monoclinic ordered MoSe1.5Te0.5 [#12], sheet, 1 layer by HSE06+D3 → average nearest-neighbour interatomic distance 2.539 angstrom, separation of the outermost nuclei along the surface normal 3.518 angstrom, unit cell dimension a 3.320 angstrom, unit-cell parameter b 5.740 angstrom
monoclinic Pb3MgS3Se (010) surface [#8], 10.2 Å film by DFT-HSE06 → average nearest-neighbour interatomic distance 2.631 angstrom, film thickness t from the outermost nuclear positions 8.414 angstrom, separation of the closest pair of atoms 2.401 angstrom
BaCoGa2 [P21/m] by r2SCAN+rVV10 → theoretical band gap Eg 0.00 eV
trigonal Ti-Nb-Ru compound TiNb2Ru3 (10-10) surface [#164], 3.8 Å film by r2SCAN+SOC (remark: doubtful) → density of states N(E) averaged over approximately EF ± 0.2 eV 0.845 states/eV per atom
monoclinic SnSi4Ge4C [#8] by MACE-MPA-0 (machine-learned potential) → enthalpy of formation 0.20 eV atom⁻¹
B-tantalum(V) oxide [#15], iridium substitutional on tantalum, 12.5% Ir by r2SCAN+D3(BJ) → net spin magnetic moment per cell 2 μB, largest atomic spin magnetic moment 0.892 μB
orthorhombic Mg-Zr compound MgZr3 [#59], neutral magnesium vacancy, 32-atom cell by r2SCAN-L → density of states N(E) averaged over approximately EF ± 0.4 eV 1.187 states/eV per atom
monoclinic gadolinium oxide (GdO2) [#12], (010) facet, 7.8 Å film by HISS → largest atomic spin magnetic moment 6.912 μB
orthorhombic Sc2SbSe [#62] by DFT-r2SCAN → unit cell dimension a 6.839 angstrom, unit-cell parameter b 4.029 angstrom, lattice parameter c 13.59 angstrom
tetragonal Ti-Ag compound Ti2Ag [#139], gold substitutional on titanium, 1 in 18 by vdW-DF-cx → density of states N(E) averaged over approximately EF ± 0.4 eV 0.859 states/eV per atom
cubic lithium copper silicide (LiCu2Si) [#225], (110) facet, 4.0 Å film by DFT-r2SCAN (remark: doubtful) → density of states N(E) averaged over approximately EF ± 0.2 eV 0.258 states/eV per atom
Ti5Se8 [C2/m], neutral Se vacancy (site 1 of 3), 26-atom cell, Se-rich by MACE-MPA-0 (machine-learned potential) → energy of formation 2.84 eV